DFT results

optB88-vdW gives Sb_Pt in TiPtSe₃Te (P3m1) (1 in 4) a density of states within about 0.4 eV of the Fermi level of 0.533 states/eV per atom.

BEEF-vdW gives CsRu2As2 (I4/mmm) a density of states within about 0.4 eV of the Fermi level of 0.797 states/eV per atom.

PBEsol gives Cu_Mg in ordered SrMg₀.₅Zn₀.₅ (R3m) (1 in 7) a density of states within about 0.4 eV of the Fermi level of 0.935 states/eV per atom.

PBEsol predicts that IrNiO₄ (iridium nickel oxide) (I4₁md) has a density of states within about 0.4 eV of the Fermi level of 0.622 states/eV per atom, a spin polarisation near the Fermi level of -0.56 %, a shear modulus (Hill average) of 48.44 GPa, a Young's modulus (Hill average) of 136.0 GPa, an elastic constant C11 of 458.3 GPa and an elastic constant C12 of 71.34 GPa.

BLYP predicts that Bi_Sn in Hf₆MnSn₂ intermetallic (P6̄2m) (1 in 6) has a density of states within about 0.4 eV of the Fermi level of 0.936 states/eV per atom.

r²SCAN+rVV10 predicts that ordered Sc₁.₅Al₀.₅N (P6₃/mmc) has a density of states within about 0.4 eV of the Fermi level of 0.325 states/eV per atom.

r2SCAN predicts that a neutral Sn vacancy in Ni3InSn2 (P6/mmm) (36-atom cell) has a density of states within about 0.4 eV of the Fermi level of 0.448 states/eV per atom.

HSE06 gives neutral Cᵢ in Hf₃Ti₂W₃C₄ (hafnium titanium tungsten carbide) (P3m1) (48-atom cell) (remark: doubtful: the cells may differ in a second way, such as a distortion that only some of them made, so their differences needn't come from the stated change) a density of states within about 0.4 eV of the Fermi level of 0.456 states/eV per atom.

LDA gives Pt_Ni (5-fold site) in ScNi₂Ge₃ (scandium nickel germanide) (Fmmm) (1 in 8) a density of states within about 0.4 eV of the Fermi level of 0.521 states/eV per atom.

r2SCAN gives Br_Se (site 7 of 7) in ordered Hf₀.₂Zr₀.₈Se₁.₄Te₀.₆ (P3m1) (1 in 21) a density of states within about 0.4 eV of the Fermi level of 0.268 states/eV per atom.

rMGGAC gives Cl_N in marcasite-type RuN₂ (1 in 16) a density of states within about 0.4 eV of the Fermi level of 0.356 states/eV per atom.

rVV10 predicts that Nb₃WSe₈ (niobium tungsten selenide) (Cm) has a density of states within about 0.4 eV of the Fermi level of 0.602 states/eV per atom.

LDA gives 1T-SiTe₂ a density of states within about 0.4 eV of the Fermi level of 0.493 states/eV per atom.

HSE06 predicts that Ge_Al (next to 12 Al) in AuAl₇ intermetallic (Fm3̄m) (1 in 56) (remark: doubtful) has a density of states within about 0.4 eV of the Fermi level of 0.303 states/eV per atom.

LDA predicts that neutral V_Mn in YMn₂Al₂C (yttrium manganese aluminum carbide) (P4/mmm) (24-atom cell) has a density of states within about 0.4 eV of the Fermi level of 0.656 states/eV per atom, a spin polarisation near the Fermi level of -17.85 %, a net spin moment of the cell of 6.342 μB and a largest spin moment on one atom of 1.754 μB.

r2SCAN gives Te_Br in Cs₂MoBr₆ (cesium molybdenum bromide) (Fm3̄m) (1 in 24) (remark: doubtful: the cells may differ in a second way, such as a distortion that only some of them made, so their differences needn't come from the stated change) a density of states within about 0.4 eV of the Fermi level of 0.287 states/eV per atom.

r2SCAN predicts that Mg₄NiRhCo₂Sb₄ (I222) has a density of states within about 0.4 eV of the Fermi level of 0.419 states/eV per atom, a spin polarisation near the Fermi level of -9.94 %, a largest spin moment on one atom of 1.276 μB and an energy of mixing from Mg2RhCoSb2 and Mg2NiCoSb2 in the Ibam structure of 4.307 meV/atom.

r²SCAN+rVV10 gives neutral V_Nb (site 3 of 7) in ordered Ta₀.₀₆₂₅Nb₀.₉₃₇₅ (Cmmm) (32-atom cell) a density of states within about 0.4 eV of the Fermi level of 1.306 states/eV per atom.

r2SCAN predicts that ordered Sr₀.₂₅Ca₀.₇₅Cu (P3m1) has a density of states within about 0.4 eV of the Fermi level of 0.579 states/eV per atom.

WC gives Ta_Nb (site 1 of 2) in ordered Nb₂W₂.₅Mo₀.₅ (P4/mmm) (25% Ta) a density of states within about 0.4 eV of the Fermi level of 0.586 states/eV per atom.

vdW-DF gives Pb substituting for Sn (site 1 of 2) in In5Sn3 (P4/mmm) (16.7% Pb) a density of states within about 0.4 eV of the Fermi level of 0.488 states/eV per atom.

MS-PBEl predicts that Hf₆Ta₂Si₂GeC (C2) has a density of states within about 0.4 eV of the Fermi level of 0.397 states/eV per atom and an energy of mixing from Hf3TaSiGe and Hf3TaSiC in the Aem2 structure of 53.45 meV/atom.

r2SCAN predicts that Ba2LiOsO6 (Fm-3m) has a density of states within about 0.4 eV of the Fermi level of 0.557 states/eV per atom.

WC predicts that Pd_Pt (4-fold site) in Sr₂Pt₃AgSn₄ intermetallic (P4̄m2) (1 in 12) has a density of states within about 0.4 eV of the Fermi level of 0.463 states/eV per atom.